DFT-r2SCAN gives the (011) surface of NiIr3Ge4 in Pm (no spin) a surface energy of 1.4 J/m². DFT-r2SCAN gives YAl7N8 in P3m1 a density of 3.59 g/cm³, an energy above competing phases of 128 meV/atom and a cohesive energy of 5.77 eV/atom. MPB, on r²SCAN with the gap of HSE06 predicts that hafnium zirconate in P-4m2 has a shortest wavelength at which a waveguide's dispersion is anomalous of 501 nm. r²SCAN+U predicts that Bi7ScMo6O30 in R-3 has a bulk modulus of 46 GPa. linear response in r²SCAN predicts that Y4Se3S in P4/mmm (spin-orbit: if heavy) has an electron-phonon coupling λ of 0.92. DFT-HSE06 gives TiTaIrPtGe2 in R3m a volume of 18 Å³ per atom. GW (G0W0 from r²SCAN) predicts that NaSiC2 in F-43m has a calculated band gap of 1.9 eV. DFT-r2SCAN gives Be2(BO3)(OH)·H2O in P1 a density of 2.06 g/cm³, an energy above competing phases of -2 meV/atom and a cohesive energy of 5.31 eV/atom. Experimentally, Be2(BO3)(OH)(H2O) (berborite, 1T, P3) has a density of 2.05 g/cm³ (calculated from X-ray cell). r²SCAN+U gives Bi2MnTiO6 in R3 a volume of 13 Å³ per atom. DFT-r2SCAN gives CaGa2Si2As2 in R-3m a density of 4.15 g/cm³, an energy above competing phases of 11 meV/atom and a cohesive energy of 3.81 eV/atom. an index that was given by hand predicts that AlTa4S8 in F-43m (gap: HSE06) (remark: with an index that was given by hand) has a mask's difference in best focus between two pitches of 5.2 nm, a thickness for an optical density of 3 at 193 nm of 53 nm, a film's refractive index n at 193 nm of 2.10 and a film's extinction coefficient k at 193 nm of 1.99. r²SCAN+rVV10, with independent particles predicts that Ag3Ru4Te8SBr in P21 (gap: own, wavelength: 365, period: 100, width: 30, height: 150) has a film's refractive index n at 365 nm of 3.52 and a film's extinction coefficient k at 365 nm of 2.54.